## SiO2 (amorphous, free surface OH: 1.4 nm⁻²), etch step (*O)3Si(OH) + HF(g) + NH3(g) → (*O)3SiF + H2O(g) + NH3(g) (HF replacing OH, with NH3 as the proton's relay), initial d(Si-O) = 1.62, 1.64, 1.64, 1.66 Å at the reacting Si, 1.62 Å bond broken, cell area 1.45 nm²
r2SCAN+rVV10 results
remark: not checked against measurements; one patch of a glass that a learned potential made; one site of one small amorphous model; the surface is metastable, as it has a lower form
total binding energy of the two coadsorbed reactants relative to the free molecules and surface (negative if bound): -2.17 eV